DFT results

| Compound | System | Functional | Remark | Reaction energy of the ligand's uptake [eV] |
|---|---|---|---|---|
| (100) surface of AgCl | reaction Ag* + THF(g) → Ag(THF)* at a top Ag atom (originally bonded to 4 Cl), 1.81 nm² cell | RPBE//r²SCAN+rVV10 | not checked against measurements; the whole slab distorted, so it may not be the real surface | 0.29 |
| 5-fold site of α-AlF3(01-12) | reaction Al(tfac)* + F* + Htfac(g) → Al(tfac)2* + HF(g) (tfac = trifluoroacetylacetonate) at a top Al atom (originally bonded to 5 F), 1.92 nm² cell | r²SCAN+rVV10 | not checked against measurements; a state may be metastable | 0.74 |
| (0001) surface of LaF3 | reaction La(tfac)2* + F* + Htfac(g) → La(tfac)3* + HF(g) (tfac = trifluoroacetylacetonate) at a top La atom (originally bonded to 9 F), 1.33 nm² cell | ωB97M-V//r²SCAN+rVV10 | not checked against measurements; a state may be metastable | 0.27 |
| (100) surface of LiF | reaction Li* + F* + NH3(g) → Li(NH2)* + HF(g) at a top Li atom (originally bonded to 5 F), 1.18 nm² cell | rev-vdW-DF2//r²SCAN+rVV10 | not checked against measurements | 2.29 |
| fluorinated α-Al2O3(0001) with 10.2 F/nm² | reaction Al(CH3CN)* + CH3CN(g) → Al(CH3CN)2* at a top Al atom (originally bonded to 3 F and 3 O), in a rebuilt form of the surface, 1.37 nm² cell | r²SCAN+rVV10 | not checked against measurements; a state may be metastable; the surface has many rebuilt forms, and lower ones may exist | -1.00 |
| fluorinated bixbyite Y2O3(111), with 3.1 F per nm² | reaction Y(NMe2)2* + F* + Ga(NMe2)3(g) → Y(NMe2)3* + GaF(NMe2)2(g) at a top Y atom (originally bonded to 3 O and 3 F), 1.94 nm² cell | HSE06-D3(BJ)//r²SCAN+rVV10 | not checked against measurements; a state may be metastable | 1.58 |
| (10-14) surface of MnCl2 | reaction Mn(PF3)* + PF3(g) → Mn(PF3)2* at a top Mn atom (originally bonded to 5 Cl), 1.58 nm² cell | RPBE//r²SCAN+rVV10 | not checked against measurements; a state may be metastable | 0.85 |
| β-ZrF4(100) slab with one ZrF4 unit added | reaction Zr(CH3CN)* + CH3CN(g) → Zr(CH3CN)2* at the added Zr atom (originally bonded to 6 F), 1.54 nm² cell | rev-vdW-DF2//r²SCAN+rVV10 | not checked against measurements | -0.96 |
| Ni(111) with a single adatom | reaction Ni(CO)* + CO(g) → Ni(CO)2* at the added Ni atom (originally bonded to 3 Ni), 1.30 nm² cell | r²SCAN+rVV10 | not checked against measurements | -2.25 |
| (-111) surface of HfF4 | reaction Hf(NMe2)2* + F* + HNMe2(g) → Hf(NMe2)3* + HF(g) at a top Hf atom (originally bonded to 6 F), 1.78 nm² cell | r²SCAN+rVV10 | not checked against measurements; a state may be metastable | 1.12 |
| fluorinated m-HfO2(-111) with 18.3 F/nm² | reaction HfBr3* + F* + SiBr4(g) → HfBr4* + SiFBr3(g) at a top Hf atom (originally bonded to 6 F; already out on the surface, 6.3 Å from its lattice site), in a rebuilt form of the surface, 1.31 nm² cell | ωB97M-V//r²SCAN+rVV10 | not checked against measurements; a state may be metastable; the surface has many rebuilt forms, and lower ones may exist; the surface is metastable, as it has a lower form | -0.03 |
| (111) surface of BaF2 | reaction Ba(py)* + pyridine(g) → Ba(py)2* (py = pyridine) at a top Ba atom (originally bonded to 7 F), 1.48 nm² cell | RPBE//r²SCAN+rVV10 | not checked against measurements; a state may be metastable | 0.28 |
| GaF3(01-12) with one added GaF3 unit | reaction Ga* + PMe3(g) → Ga(PMe3)* at the added Ga atom (originally bonded to 6 F), 2.01 nm² cell | RPBE//r²SCAN+rVV10 | not checked against measurements; a state may be metastable | -1.57 |
| InF3(01-12) | reaction In(acnac)2* + F* + Hacnac(g) → In(acnac)3* + HF(g) (acnac = 4-iminopent-2-en-2-olate) at a top In atom (originally bonded to 6 F), 1.17 nm² cell | RPBE//r²SCAN+rVV10 | not checked against measurements; a state may be metastable; crowded by its periodic images | 2.22 |
| fivefold-coordinated site on ScF3(100) | reaction Sc(acnac)2* + F* + Hacnac(g) → Sc(acnac)3* + HF(g) (acnac = 4-iminopent-2-en-2-olate) at a top Sc atom (originally bonded to 5 F), 1.62 nm² cell | ωB97M-V//r²SCAN+rVV10 | not checked against measurements; a state may be metastable; crowded by its periodic images; includes a rearrangement of the surface | 0.61 |
| YF3(010) with one added YF3 unit | reaction YCl2* + F* + SiCl4(g) → YCl3* + SiFCl3(g) at the added Y atom (originally bonded to 6 F), 1.66 nm² cell | r²SCAN+rVV10 | not checked against measurements; a state may be metastable | -0.28 |